Crystal  Symmetry  Case  Method  Work of cleavage [meV Å⁻²]  Position of filled surface states above the valence band edge [eV]  Mean in-plane tensile surface stress [N/m]
Sr(XeF₂)₃(PF₆)₂  #12  (001)-oriented surface, F termination above F (out of Xe₂F), F₂P, F, F, 2 F, 2 Xe (out of Xe₂F), 2 F, Sr and 2 F  r2SCAN+rVV10  30.6  0.73  0.2